Calculated properties

According to scalar-relativistic CCSD(T), a single gas-phase pair of neutral Kr and Sn atoms (head-on impact, CM-frame energies, lowest electronic state obtained) (remark: not checked against measurements) has a distance of closest approach (at 1000 eV) of 0.682 Å and a distance of closest approach (at 3000 eV) of 0.4787 Å. At the scalar-relativistic CCSD(T) level, an isolated pair of neutral Ne and Sn atoms (lowest electronic state found, head-on collision, by centre-of-mass energy) (remark: not checked against measurements) shows a distance of closest approach (at 1 eV) of 2.066 Å, a distance of closest approach (at 3 eV) of 1.775 Å, a distance of closest approach (at 10 eV) of 1.479 Å, a distance of closest approach (at 30 eV) of 1.233 Å, a distance of closest approach (at 100 eV) of 0.975 Å and a distance of closest approach (at 300 eV) of 0.726 Å. At the scalar-relativistic LDA level, a free pair of neutral hafnium atoms (head-on impact, CM-frame energies, lowest electronic state obtained) (remark: not checked against measurements) shows a distance of closest approach (at 300 eV) of 0.966 Å, a distance of closest approach (at 1000 eV) of 0.746 Å and a distance of closest approach (at 3000 eV) of 0.570 Å. At the scalar-relativistic Hartree-Fock level, a single gas-phase pair of neutral He and Cs atoms (head-on impact, CM-frame energies, lowest electronic state obtained) (remark: not checked against measurements) shows a distance of closest approach (at 1 eV) of 2.149 Å, a distance of closest approach (at 3 eV) of 1.799 Å, a distance of closest approach (at 10 eV) of 1.405 Å, a distance of closest approach (at 30 eV) of 1.041 Å, a distance of closest approach (at 100 eV) of 0.725 Å and a distance of closest approach (at 300 eV) of 0.4907 Å.